{"compound": "In4Se3S", "system": "atomically thin sheet", "method": "DFT-PBE", "remark": "doubtful", "ionization energy [eV]": 6.0}
{"compound": "Hf2ZrS6", "system": "atomically thin sheet", "method": "HSE06@PBE", "ionization energy [eV]": 6.9}